- NiAuSnBi (11-20) (space group P3m1, No. 156), 4.2 Å film: MACE-MPA-0 (machine-learned potential) surface energy 0.54 J/m^2
- Mg4Sc5Ni (110) (space group P4/mmm, No. 123), 9.0 Å film: SevenNet-0 (machine-learned potential) surface energy 0.88 J/m^2
- Ca2CuO3 (dicalcium cuprate) (space group Immm, No. 71), (100) facet, 8.1 Å film: r²SCAN surface energy 1.68 J/m^2
- Hf2NbGa (space group P4/mmm), (110) surface, 4.9 Å film: GGA-PBEsol surface energy 1.94 J/m^2